At the r2SCAN+U level, the (011) MnO11P3Sr2 surface (space group P21/c) (outermost layer SrO4, subsurface O) shows a surface energy σ of 0.62 J/m².
According to HSE06, the (100) surface of CuInSnSe4 (space group I-4) (ending in Se over half a plane of Se and CuInSn, from the bulk band edges) has an electron affinity χ of 5.05 eV.